DFT results

With r2SCAN, we obtain for NiIr₂ (110) (Immm) (spin-unpolarized) a workfunction of 5.43 eV.
With r2SCAN, we obtain for the (11-20) surface of Hf9W4Se (P63/mmc) a workfunction of 3.34 eV.
Calculations on Zr₄SiC₂ (10-12) (P6₃/mmc) with r2SCAN yield a workfunction of 3.14 eV.
With r2SCAN, we obtain for NbW₃Mo₂ (130) (Imma) a workfunction of 4.06 eV.